{"compound": "Ge2SSe", "space_group": "Pmc21", "system": "sheet, 4 layers", "method": "DFT (LDA)", "remark": "doubtful", "electron affinity [eV]": 3.78}
{"compound": "BeMgSe₂ (1 1 0)", "space_group": "I4̄2d", "system": "slab thickness = 4.0 Å", "method": "DFT-r2SCAN", "electron affinity [eV]": 2.53}